{"compound": "Ca4Sn2Te3Se3", "space_group": "C2/m", "method": "HSE06", "crystal density [g/cm³]": 4.735, "mean NN distance [Å]": 3.055, "cell parameter a [Å]": 22.89, "length of lattice vector b [Å]": 4.367, "unit cell dimension c [Å]": 7.549, "lattice angle β of the conventional cell [degrees]": 109.0}
{"compound": "orthorhombic TaW4Nb", "space_group": "Cmm2", "method": "r2SCAN", "crystal density [g/cm³]": 16.91, "mean NN distance [Å]": 2.742, "cell parameter a [Å]": 3.192, "length of lattice vector b [Å]": 4.546, "unit cell dimension c [Å]": 13.66, "⟨d⟩ from the Nb site to its 8 NNs [Å]": 2.817}
{"compound": "NbOIBr2", "space_group": "C2", "method": "r2SCAN+D3(BJ)", "crystal density [g/cm³]": 4.636, "mean NN distance [Å]": 2.279, "cell parameter a [Å]": 14.19, "length of lattice vector b [Å]": 3.896, "unit cell dimension c [Å]": 12.13, "lattice angle β of the conventional cell [degrees]": 122.3}
{"compound": "triclinic Si3GeS6Se2", "space_group": "P1", "method": "r2SCAN+D3(BJ)", "crystal density [g/cm³]": 2.729, "mean NN distance [Å]": 2.166, "cell parameter a [Å]": 6.168, "length of lattice vector b [Å]": 6.236, "unit cell dimension c [Å]": 8.187, "Si–neighbour distance averaged over the 4 closest atoms [Å]": 2.170}